Compound	System	Functional	Remark	XPS chemical shift ΔE_b of the Ga 2p level relative to its mean in the defect-free film [eV]
amorphous ternary oxide containing indium and gallium in a mole ratio of 1 to 5	Ga atom (neighbours O at 1.85, 1.89, 2.00 and 2.04 Å; H at 1.60 Å; nearest metal Ga at 2.92 Å; 1.6 Å from the defect) at an O vacancy with one H 4.1 Å away (charge +1; as H on metal; the missing O was bonded to 3 Ga; the metals nearest to the vacant site are Ga at 2.2 Å, Ga at 2.6 Å, Ga at 2.9 Å, Ga at 3.1 Å and Ga at 3.1 Å)	LAK ΔSCF on r²SCAN geometries	not checked against measurements; a learned potential made the glass; without the cell's charged background, about 0.2 eV higher per unit of positive charge	-0.27